Computed values

MgPbSe2 (R-3m); DFT-LDA; single-crystal elastic constant C33 102.3 GPa; single-crystal elastic constant C44 45.32 GPa; VRH Poisson's ratio 0.273; longitudinal wave velocity of the polycrystalline aggregate 4.019 km s⁻¹; transverse wave speed c_T in a polycrystalline solid 2.248 km s⁻¹; θ_D from the mean sound velocity 257.8 K
TaCr2 (P63/mmc), at 20 GPa; GGA-PBEsol; softest optical mode frequency at q = 0 (negative if unstable) 93.46 cm⁻¹